## beta-Ga2O3 (C2/m), Rh on Ga's site, octahedral Ga site, neutral, 1e20 defects/cm³, axes b < c < a
r2SCAN + T-matrix and Boltzmann transport results
remark: this method missed its lab check
a-axis phonon thermal conductivity at 300 K: 13.9 W/m·K
phonon thermal conductivity in the b direction at 300 K: 22.4 W/m·K
κ_lat normal to the ab plane at 300 K: 17.9 W/m·K

## zinc oxide, Co replacing Zn (Co_Zn), neutral, 3 unpaired electrons, 1e20 defects/cm³, averaged over directions
r2SCAN + T-matrix and Boltzmann transport results
remark: this method missed its lab check; leaves out scattering by the defect's spin or reorientation; the change in the bonds probably reaches beyond the atoms calculated
lattice thermal conductivity κL at 300 K in the mass-only approximation for defect scattering: 47.9 W/m·K
κL (300 K, defect IFC perturbation only): 47.7 W/m·K

## 4H-silicon carbide (#186), Nb replacing Si (Nb_Si), 4H polytype, quasi-cubic (k) Si site, charge -1, 2 unpaired electrons, no free-carrier scattering, 1e20 defects/cm³
HSE06 (partly with r2SCAN force constants) + T-matrix and Boltzmann transport results
remark: the same calculation in r2SCAN missed its lab check on dopants that give free carriers; the defect's scattering is probably a little low; leaves out scattering by the defect's spin or reorientation; rough, as its electronic state depends on the k-points
300 K lattice thermal conductivity k⊥c: 178 W/m·K
lattice contribution to the thermal conductivity in the c direction at 300 K: 154 W/m·K

## α-Al2O3 (R-3c), Hf on Al's site, charge -1, no free-carrier scattering, 1e20 defects/cm³, averaged over directions
HSE06 (partly with r2SCAN force constants) + T-matrix and Boltzmann transport results
remark: the same calculation in r2SCAN missed its lab check on dopants that give free carriers; the defect's scattering is probably a little low; may not be converged in the phonon mesh
phonon thermal conductivity at 300 K with mean free paths limited to 20 nm by boundary scattering: 9.66 W/m·K
phonon thermal conductivity at 300 K with mean free paths limited to 100 nm by boundary scattering: 13.8 W/m·K
phonon thermal conductivity at 300 K with mean free paths limited to 1000 nm by boundary scattering: 18.7 W/m·K

## indium arsenide, Nb replacing In (Nb_In), charge +1, 1 unpaired electron, no free-carrier scattering, 1e20 defects/cm³
r2SCAN + T-matrix and Boltzmann transport results
remark: this method missed its lab check on dopants that give free carriers; the defect's scattering is probably a little low; leaves out scattering by the defect's spin or reorientation; the host's gap nearly or wholly closes in this functional; sensitive to a small gap between the defect's levels
κL (300 K, defect IFC perturbation only): 15.2 W/m·K

## wurtzite AlN (P63mc), Cr on Al's site, neutral, 3 unpaired electrons, 1e20 defects/cm³
HSE06 (partly with r2SCAN force constants) + T-matrix and Boltzmann transport results
remark: the same calculation in r2SCAN missed its lab check; leaves out scattering by the defect's spin or reorientation; from a small supercell, whose images affect the defect strongly; the force constants are rough
300 K lattice thermal conductivity k⊥c: 137 W/m·K
lattice contribution to the thermal conductivity in the c direction at 300 K: 147 W/m·K

## cubic BAs (F-43m), interstitial Mo, neutral, 1e20 defects/cm³
HSE06 (partly with r2SCAN force constants) + T-matrix and Boltzmann transport results
remark: the same calculation in r2SCAN missed its lab check; from a small supercell, whose images affect the defect strongly
κL (300 K, massless defect, IFC perturbation only): 96.2 W/m·K

## zinc telluride, H replacing Te (H_Te), charge +1, H relaxed off the site, like an interstitial beside a vacancy, no free-carrier scattering, 1e20 defects/cm³
HSE06 (partly with r2SCAN force constants) + T-matrix and Boltzmann transport results
remark: the same calculation in r2SCAN missed its lab check on dopants that give free carriers
lattice thermal conductivity κL at 300 K in the mass-only approximation for defect scattering: 14.1 W/m·K

## wurtzite beryllium oxide (#186), B interstitial (B_i), charge +3, no free-carrier scattering, 1e20 defects/cm³
PBEsol (partly with r2SCAN force constants) + T-matrix and Boltzmann transport results
remark: the same calculation in r2SCAN missed its lab check on dopants that give free carriers; the defect's scattering is probably a little low
300 K lattice thermal conductivity k⊥c: 158 W/m·K
lattice contribution to the thermal conductivity in the c direction at 300 K: 152 W/m·K

## cubic boron phosphide, H replacing P (H_P), charge -1, 1 unpaired electron, H relaxed off the site, no free-carrier scattering
PBEsol (partly with r2SCAN force constants) + T-matrix and Boltzmann transport results
remark: the same calculation in r2SCAN missed its lab check on dopants that give free carriers; leaves out scattering by the defect's spin or reorientation; from a small supercell, whose images affect the defect strongly
lattice heat conductivity for 1 × 10¹⁷ defects per cubic centimetre at 300 K: 490 W/m·K
κ_lat(300 K) at a defect concentration of 1×10¹⁸ cm⁻³: 450 W/m·K
kL (300 K, defect conc. 1e19 cm⁻³): 301 W/m·K
lattice thermal conductivity at 300 K for a defect concentration of 1 × 10²⁰ cm⁻³: 121 W/m·K

## germanium, substitutional Ir dopant (Ir_Ge), charge -1, no free-carrier scattering, 1e20 defects/cm³
PBEsol (partly with r2SCAN force constants) + T-matrix and Boltzmann transport results
remark: the same calculation in r2SCAN missed its lab check on dopants that give free carriers; rough, as its electronic state depends on the k-points; the host's gap nearly or wholly closes in this functional; the force constants are rough; sensitive to a small gap between the defect's levels
lattice thermal conductivity κL at 300 K in the mass-only approximation for defect scattering: 34.4 W/m·K
κL (300 K, defect IFC perturbation only): 18.7 W/m·K

## rutile tin dioxide (#136), S replacing O (S_O), neutral, 1e20 defects/cm³, averaged over directions
HSE06 (partly with r2SCAN force constants) + T-matrix and Boltzmann transport results
remark: the same calculation in r2SCAN missed its lab check
phonon thermal conductivity at 300 K with mean free paths limited to 20 nm by boundary scattering: 10.6 W/m·K
phonon thermal conductivity at 300 K with mean free paths limited to 100 nm by boundary scattering: 18.7 W/m·K
phonon thermal conductivity at 300 K with mean free paths limited to 1000 nm by boundary scattering: 28.6 W/m·K

## zinc selenide, N replacing Se (N_Se), charge -1, no free-carrier scattering, 1e20 defects/cm³
r2SCAN + T-matrix and Boltzmann transport results
remark: this method missed its lab check on dopants that give free carriers; the defect's scattering is probably a little low
phonon thermal conductivity at 300 K with mean free paths limited to 20 nm by boundary scattering: 3.47 W/m·K
phonon thermal conductivity at 300 K with mean free paths limited to 100 nm by boundary scattering: 6.65 W/m·K
phonon thermal conductivity at 300 K with mean free paths limited to 1000 nm by boundary scattering: 11.2 W/m·K

## diamond (carbon), Fe interstitial (Fe_i), charge +2, no free-carrier scattering, 1e20 defects/cm³
PBEsol (partly with r2SCAN force constants) + T-matrix and Boltzmann transport results
remark: the same calculation in r2SCAN missed its lab check on dopants that give free carriers; from a small supercell, whose images affect the defect strongly
κL (300 K, massless defect, IFC perturbation only): 439 W/m·K

## zinc-blende Ge0.5Si0.5 (#216), Au replacing Ge (Au_Ge), ordered model, charge +1, no free-carrier scattering, 1e20 defects/cm³
PBEsol (partly with r2SCAN force constants) + T-matrix and Boltzmann transport results
remark: the same calculation in r2SCAN missed its lab check on dopants that give free carriers; rough, as its electronic state depends on the k-points; the real, disordered material conducts heat much less well; the force constants are rough
phonon thermal conductivity at 300 K with mean free paths limited to 20 nm by boundary scattering: 6.06 W/m·K
phonon thermal conductivity at 300 K with mean free paths limited to 100 nm by boundary scattering: 10.2 W/m·K
phonon thermal conductivity at 300 K with mean free paths limited to 1000 nm by boundary scattering: 13.7 W/m·K